Computed values

Task: estimate the DFT (PBEsol) result for SrCa2In2As4 [C2/m].
Answer: lowest q = 0 optical phonon frequency ν_opt (minus sign if imaginary) 58.75 cm-1

Task: estimate the r2SCAN meta-GGA result for Cu2MnI4 [I-42m].
Answer: average volume per atom 32.2 A^3/atom

Task: estimate the MACE-MPA-0 (machine-learned potential) result for Ba4SiGe3O12 [P1].
Answer: bulk modulus B 49 GPa

Q: What does r2SCAN meta-GGA give for Zr3Nb2WN6 [P3m1]?
A: The ρ_calc is 8.988 g/cc, the average nearest-neighbor distance ⟨dNN⟩ is 2.211 angstrom, the lattice parameter a is 3.041 angstrom, the c-axis length is 16.78 angstrom and the average W-site bond length (6 nearest neighbors) is 2.181 angstrom.

Task: estimate the PBEsol+DMFT result for LaCoH6 [R-3m].
Answer: largest long-lived d-shell local moment in the paramagnetic state 0.000 Bohr magnetons and maximum equal-time d-shell moment 1.231 Bohr magnetons

Q: What does vdW-DF-cx give for BaTaO3 [Pm-3m]?
A: The average volume per atom is 13.7 A^3/atom.

Q: What does HSE06+D3 give for AgH4MoNO4 [I-4]?
A: The average volume per atom is 13.6 A^3/atom.

Task: estimate the DFT-LDA result for Mo [Im-3m].
Answer: bulk modulus B 292 GPa
Experiment gives Mo (Im-3m) a bulk modulus of 272.5 GPa (300 K).

Q: What does r2SCAN meta-GGA give for MgCd2S3 [I-4m2]?
A: The lattice parameter a is 4.112 angstrom, the c-axis length is 17.35 angstrom, the ρ_calc is 3.909 g/cc, the average nearest-neighbor distance ⟨dNN⟩ is 2.498 angstrom, the smallest first-neighbour distance of sulfur is 2.453 angstrom and the maximum distance from S to its first-shell neighbors is 2.547 angstrom.

Task: estimate the HSE06 hybrid DFT result for BaSr4N2O2 [C2/m].
Answer: lowest q = 0 optical phonon frequency ν_opt (minus sign if imaginary) -62.90 cm-1

Task: estimate the SCAN+rVV10 result for TiNi2 [Fd-3m].
Answer: DOS within ~0.2 eV of EF 1.071 states/eV per atom

Task: estimate the DFT-LDA result for MgCd3HgO5 [P1].
Answer: calculated Eg 0.00 eV